{"formula": "MoZn3O6", "sg": "R3", "xc": "a switching path (energies and Berry phases in r²SCAN+U)", "intrinsic coercive electric field Ec [MV/cm]": 7.1}
{"formula": "Mo3Al2N6", "sg": "P63/mcm", "case": "(0001) face", "xc": "r²SCAN+rVV10", "remark": "may be polar", "specific surface energy [J/m²]": 3.96}